{"compound": "A15 V3Au", "space_group": "Pm-3n", "system": "+1.2% biaxial strain in the (001) plane", "method": "PBEsol", "lowest zone-center optical phonon frequency (negative if imaginary) [1/cm]": 78.43}
{"compound": "Ge4Sn2S4TeSe", "space_group": "No. 8", "method": "PBEsol", "lowest zone-center optical phonon frequency (negative if imaginary) [1/cm]": 36.00}
{"compound": "Cs3AgMoWO8", "space_group": "No. 156", "system": "using the Cs3NaMoWO8 cell parameters", "method": "PET-OMat-S (machine-learned potential)", "lowest zone-center optical phonon frequency (negative if imaginary) [1/cm]": 26.49}
{"compound": "orthorhombic perovskite BiInO3", "space_group": "No. 33", "system": "+0.5% biaxial strain parallel to (010)", "method": "r2SCAN", "lowest zone-center optical phonon frequency (negative if imaginary) [1/cm]": 61.37}
{"compound": "Ta4CuAg2 intermetallic", "space_group": "No. 65", "method": "PBEsol", "lowest zone-center optical phonon frequency (negative if imaginary) [1/cm]": 65.09}
{"compound": "Y2SnS", "space_group": "R-3m", "method": "HSE06", "lowest zone-center optical phonon frequency (negative if imaginary) [1/cm]": 99.29}
{"compound": "Nb2V3Fe intermetallic", "space_group": "No. 166", "system": "(0001) biaxial strain, ε∥ = +3%, ε⊥ = 0", "method": "PBEsol", "lowest zone-center optical phonon frequency (negative if imaginary) [1/cm]": 123.6}
{"compound": "solid hydrogen peroxide (HO)", "space_group": "No. 92", "method": "rVV10", "lowest zone-center optical phonon frequency (negative if imaginary) [1/cm]": 99.62}
{"compound": "TeO2", "space_group": "No. 43", "method": "SOGGA", "lowest zone-center optical phonon frequency (negative if imaginary) [1/cm]": 140.1}
{"compound": "ScAlN2 (scandium aluminum nitride)", "space_group": "No. 129", "system": "under 4.5 GPa pressure", "method": "r2SCAN", "lowest zone-center optical phonon frequency (negative if imaginary) [1/cm]": 142.9}
{"compound": "CaLaRu2Sn2 intermetallic", "space_group": "No. 99", "system": "(001) biaxial strain, ε∥ = +4.5%, ε⊥ = 0", "method": "HSE12s", "lowest zone-center optical phonon frequency (negative if imaginary) [1/cm]": 74.70}
{"compound": "LiCd2AlO4 (lithium cadmium aluminum oxide)", "space_group": "No. 121", "method": "PBEsol", "lowest zone-center optical phonon frequency (negative if imaginary) [1/cm]": 108.5, "average ε∞": 4.146, "mean long-wavelength refractive index": 2.036}